{"compound": "reduced-density amorphous InGaZnO4 (ρ = 5.53 g cm⁻³)", "system": "Ga atom (with a share of the trapped electrons; neighbours O at 1.81, 1.85 and 1.89 Å; nearest metal Zn at 2.59 Å; 1.56 Å from the defect) at an O vacancy (charge 0; the missing O was bonded to 1 In, 1 Ga and 1 Zn; nearest metals Ga at 1.6 Å, In at 1.8 Å, Zn at 1.9 Å, Zn at 3.1 Å and Zn at 3.1 Å)", "method": "r²SCAN", "remark": "a learned potential made the glass; includes a lasting rearrangement of the glass", "number of s electrons gained within the atom's sphere on introducing the defect": 0.06}